DFT results

NiCuAl2 [P4/mmm] by DFT (LDA) => average volume per atom 11.9 Å³ per atom
Ge3Si3N8 [P-6], neutral Ge vacancy, 28-atom cell, from the pure elements by DFT-r2SCAN => E_form 9.08 eV